First-principles data

interfacial Zr at coincident Cu(001)/TiN(001), energetically preferred site, 0.83 nm² of interface per solute atom, 13:9 surface cells matched at 33.7°, mismatch strain of 1.5% and 1.5% taken up by TiN
functional: r2SCAN meta-GGA
remark: an idealized interface, with no sites tried inside the TiN
closest Zr-N separation at the solute atom: 2.15 Å
closest Zr-Cu separation at the solute atom: 2.62 Å
Zr solute charge from Bader analysis: 1.57 e
Voronoi cell volume of the Zr solute: 14.4 Å^3